compound  symmetry  functional  Drude plasma energy ħΩ_p [eV]  r.m.s. Fermi speed [×10⁵ m/s]  resistivity–mean free path product (ρλ) [×10⁻¹⁶ Ω m²]  lowest Drude plasma frequency [eV]  highest plasma frequency ωp in any direction [eV]  resistivity–mean free path product along the best axis [×10⁻¹⁶ Ω m²]
Ca6PtZn5  Cmmm  r2SCAN meta-GGA  5.01  6.01  12.6  4.67  5.22  11.6